Compound & Symmetry & Case & Method & Remark & Result \\
\hline
orthorhombic In$_{3}$GaAs$_{2}$Sb$_{2}$ & Pmm2 & Bi$_\text{Sb}$, 1 in every 8 substituted & DFT-PBEsol & - & calculated gap between filled and empty levels 0.000 eV \\
Li2TaO3 & Fddd & Cd substituting for Li (site 1 of 2), 12.5% Cd & DFT-HSE06 & doubtful: a missing or small moment may come from starting with too little spin, or none & calculated gap between filled and empty levels 0.000 eV \\
trigonal SrBi$_{2}$O$_{6}$ & P$\bar{3}$1m & - & DFT (LDA) & - & calculated gap between filled and empty levels 1.368 eV \\
orthorhombic SnGe$_{6}$Si & Amm2 & neutral V$_\text{Ge}$ (site 1 of 4), periodic cell with 32 atoms & DFT-r2SCAN & - & calculated gap between filled and empty levels 0.000 eV \\
BaTiO3 & Amm2 & Ir substituting for Ti, 12.5% Ir & DFT-HSE06 & - & calculated gap between filled and empty levels 1.117 eV; net spin moment of the cell 1 μB; largest spin moment on one atom 0.541 μB \\
triclinic Sn$_{5}$Ge$_{3}$Si$_{4}$ & P1 & - & DFT-PBEsol & - & calculated gap between filled and empty levels 0.000 eV \\
orthorhombic SmSeO$_{3}$Cl & Pnma & Y$_\text{Sm}$, 1 in every 4 substituted & DFT-HSE06 & - & calculated gap between filled and empty levels 3.767 eV; net spin moment of the cell 15 μB; largest spin moment on one atom 4.872 μB \\
orthorhombic TiPdSi & Pnma & Bi$_\text{Ti}$, 1 in every 8 substituted & DFT-r2SCAN & - & calculated gap between filled and empty levels 0.000 eV \\
Cu2SO5 & C2/m & Bi substituting for Cu (4-fold site), 25% Bi & HISS & - & calculated gap between filled and empty levels 2.475 eV; net spin moment of the cell 2 μB; largest spin moment on one atom 0.786 μB \\
stannite Cu$_{2}$ZnGeSe$_{4}$ & - & Co$_\text{Cu}$, 1 in every 8 substituted & DFT-r2SCAN & doubtful: the moment doesn't fit the electron count, so bands are partly filled on this k-mesh & calculated gap between filled and empty levels 0.000 eV \\
tetragonal In$_{3}$GaN$_{4}$ & P$\bar{4}$m2 & - & DFT (LDA) & - & calculated gap between filled and empty levels 0.000 eV \\
diamond (C) & - & Ni$_\text{C}$, 1 in every 54 substituted & DSH & - & calculated gap between filled and empty levels 0.000 eV \\
In7P3As4 & Imm2 & neutral As interstitial, 28-atom cell & optPBE-vdW & - & calculated gap between filled and empty levels 0.000 eV \\
trigonal BaCuO$_{6}$I & P312 & - & DD-r²SCANH & - & calculated gap between filled and empty levels 3.080 eV; largest spin moment on one atom 1.113 μB \\
Ba2Ca2As2O & I4/mmm & Ge substituting for As, 1 in 10 & DFT-HSE06 & - & calculated gap between filled and empty levels 0.514 eV; net spin moment of the cell 1 μB; largest spin moment on one atom 0.437 μB \\
CdHg3SeTe3 & R3m & Sb substituting for Te, 1 in 12 & r²SCAN+rVV10 & - & calculated gap between filled and empty levels 0.000 eV \\